CaMg2Ir (#63), (100) surface, 10.6 Å film by r2SCAN+SOC (remark: doubtful) -> density of states within about 0.2 eV of the Fermi level 0.490 states/eV per atom
ordered In0.8Al0.2P0.2As0.8 (#119) by DFT (LDA) (remark: doubtful: the gap is so narrow that the bands may be crossed or inverted) -> calculated smallest direct gap 0.033 eV